With HSE06, we obtain for the C_B(0,0) C_B(1,1) C_B(2,1) C_N(0,0) C_N(1,0) C_N(2,0) defect in hBN under (+2, 0)% strain a zero-phonon line of 2.763 eV, a total Huang–Rhys factor S of 1.69, a dipole moment change on excitation of 1.06 D and a triplet excitation energy of 2.14 eV.

With ΔSCF r2SCAN, we obtain for the negatively charged NV center with Ge at three side sites in 3C-SiC at a strain of (−2%, −2%, +2%) a zero-phonon line of 1.343 eV.